DFT results

C12H24As2Te2 (space group P-1, no. 2) was studied in PET-OMAD-S+D3(BJ) (machine-learned potential) (remark: without LO-TO splitting), where its maximum zone-center phonon frequency (no LO-TO splitting) equals 3029 cm-1.

Within MACE-MPA-0 (machine-learned potential), CeTi2B2 (space group I4/mmm) (remark: without LO-TO splitting) is found to have a maximum zone-center phonon frequency (no LO-TO splitting) of 667 cm-1.

Within DFT-LDA, CTe2 (space group Pnma, no. 62) (remark: without LO-TO splitting) is found to have a maximum zone-center phonon frequency (no LO-TO splitting) of 1091 cm-1.

Within PET-OMat-S (machine-learned potential), BaLa2Cu (space group R-3m, no. 166) (remark: doubtful: it relaxed to a cell whose proportions differ from the given one's by over 8%; without LO-TO splitting) is found to have a maximum zone-center phonon frequency (no LO-TO splitting) of 128 cm-1.